Ti8N7(100) (#225) | r²SCAN | E_surf: 1.58 J/m^2
AlBe4Ir(110) (#216) | r²SCAN | E_surf: 2.72 J/m^2
CaMoO4 (calcium molybdate) (#141), (101) surface plane | r²SCAN | E_surf: 0.54 J/m^2
CoFeAs(111) (#216) | r²SCAN | E_surf: 1.56 J/m^2
Zn3Cs3As2P(100) (#63) | r²SCAN | E_surf: 0.32 J/m^2
BaAg2GeS4 (I-42m), (101) surface | r²SCAN | E_surf: 0.47 J/m^2
TcTaSn15Zr7O48(101) (#1) | r²SCAN | E_surf: 1.15 J/m^2
In2Zr3N2(0001) (#166) | r²SCAN | E_surf: 0.51 J/m^2
Ir8Ta5Ti3Li3Si8(01-15) (#160) | r²SCAN (remark: may be polar) | E_surf: 2.37 J/m^2
Cs4ZnSe3 (P213), (210) surface | r²SCAN+rVV10 (remark: perhaps lowered by a distortion) | E_surf: 0.36 J/m^2
CoRe5Zr3(01-12) (#148) | r²SCAN | E_surf: 2.94 J/m^2
Zr4HfN6(10-1) (#12) | r²SCAN | E_surf: 1.39 J/m^2
ZnCu3LiSi2S7(100) (#1) | r²SCAN | E_surf: 0.43 J/m^2
Mg5Ag9 (Cm), (31-2) surface | r²SCAN | E_surf: 0.91 J/m^2
CsZnScTe3 (Cmcm), (130) surface | r²SCAN | E_surf: 0.25 J/m^2
Ta3AcO9(001) (#62) | r²SCAN | E_surf: 1.01 J/m^2